Calculated properties

β-TeO3 was studied in r²SCAN+rVV10, where its D_calc equals 6.45 g cm⁻³, its energy relative to competing phases equals -79 meV/atom and its E_coh per atom equals 3.77 eV atom⁻¹. Measurements on TeO3 (R-3c) find a density of 5.07 g/cm³.